* trigonal magnesium germanium nitride in P3m1, #156, (0001) plane strained biaxially by +1%: PBEsol strain energy Es 2.193 meV per atom, average in-plane normal stress (+ tensile, − compressive) 3.026 GPa
* anatase-type zirconium dioxide in I4₁/amd, #141, uniaxially strained by -2.25% along [001], zero transverse strain: PBEsol strain energy Es 5.439 meV per atom, σ_uniaxial (tensile > 0) -5.063 GPa